Crystal & Case & Functional & Remark & Log10 of the uptake rate on W(110) over that on SiO2 (150 °C) & Log10 of the uptake rate on W(110) over that on SiO2 (250 °C) & Log10 of the uptake rate on W(110) over that on SiO2 (350 °C) \\
\hline
clean W(110) compared with amorphous SiO$_2$ with an OH density of 4.1 nm⁻² & initial uptake of (cyclopentadienyl)tris(dimethylamido)hafnium after the inhibitor butyl(dimethylamino)dimethylsilane (100 Pa; a layer with a one-molecule gap in each cell wherever it stays), under 10 Pa of precursor & transition-state theory on r2SCAN+rVV10 (no better than guessing on published processes) & this method missed its lab check on sticking probabilities; first steps on ideal surfaces, not a film's selectivity; one patch of a glass that a learned potential made; the slab has a lower form; this approach missed its lab check on selectivity; uptake on SiO2 may be too high; uptake on W(110) is rough & -1.2 & -2.2 & -2.4 \\